Crystal	Symmetry	Method	Average bond length from Se to its 5 closest atoms [Å]
triclinic TaVTe₅Se₃	P1	DFT-PBE	2.864